Calculated properties

We ran GGA-PBEsol on AgCuRu (100) (space group I4mm, tetragonal) (thickness t = 3.9 Å) and found that its mean nearest-neighbour distance is 2.476 Å, its slab thickness between the outermost nuclei is 2.815 Å and its separation of the closest pair of atoms is 2.204 Å.